DFT results

| Compound | Symmetry | System | Functional | Remark | Electron affinity [eV] |
|---|---|---|---|---|---|
| HfBa₂O₄ | I4/mmm | (001) face, 20.0 Å thick layer | GGA-PBEsol | doubtful | 1.1 |
| NaSnF2Cl | P21/m | (001) surface, 7.7 Å film | vdW-DF3-opt2 | - | 2.7 |
| CaLi₂I₄ | C2/m | (110) face, 8.6 Å thick layer | HSE12s | - | 2.3 |
| B8 magnesium telluride | - | (11-20) face, 8.4 Å thick layer | HSE12s | - | 3.9 |
| SnPb₄Se₅ | C2/m | (100) face, 18.6 Å thick layer | r²SCAN-L | - | 3.7 |
| ordered Ge₀.₅Si₀.₅O₂ | P-42₁m | (001) face, 16.7 Å thick layer | GGA-PBEsol | - | 5.3 |
| half-Heusler RhHfAs | F-43m | (110) face, 12.7 Å thick layer | r²SCAN+SOC | - | 3.9 |
| CuGdO₂ | R-3m | (11-20) face, 5.4 Å thick layer | r²SCAN | - | 1.7 |
| NiRb₂Cl₅ | I4mm | (100) face, 10.5 Å thick layer | LDA | - | 5.9 |
| lithium orthotantalate | C2/m | (010) face, 6.1 Å thick layer | mBEEF | - | 2.4 |
| Pt₃TeSe₅ | R3 | 2D sheet, 2-layer stack | LDA | doubtful | 5.0 |
| CdBa₂B₂O₆ | - | (100)-cut slab, about 8 Å thick, with lead in place of the outermost barium | EV93 | - | 2.3 |
| K2RuBr6 | C2/m | (001) surface, 11.8 Å film | HSE | - | 5.0 |
| Sn₂Pb₂S₃Se | P4mm | (110) face, 5.9 Å thick layer | HSE | - | 2.6 |
| ScY₃C₂Se₂ | P3m1 | (11-20) face, 7.3 Å thick layer | HSE | - | 2.3 |
| CaSrGe | P4/nmm | (100) face, 12.2 Å thick layer | r²SCAN | - | 2.6 |
| Sr2CuO2Br | R-3m | (11-20) surface, 4.0 Å film | SG4 | - | 1.5 |
| zinc-blende BePo | F-43m | (110) surface, 6.2 Å film | HISS+SOC | - | 3.8 |
| Rb2CaBr4 | C2/m | (110) surface, 8.2 Å film | r²SCAN+rVV10+SOC | - | 2.0 |
| UNa₄O₅ | I4/m | (001) face, 9.2 Å thick layer | vdW-DF-cx | - | 2.1 |
| AuLiH₂ | R-3m | (10-10) face, 9.1 Å thick layer | r²SCAN | - | 3.9 |
| CdHgOSe | Pca21 | (100) surface, 13.4 Å film | GGA-PBEsol | - | 5.1 |
| AgLaSeTe | R-3m | (11-20) face, 4.7 Å thick layer | r²SCAN | - | 3.2 |
| AgBa₂SbO₆ | I4/m | (100) face, 5.6 Å thick layer | MS0 | - | 4.8 |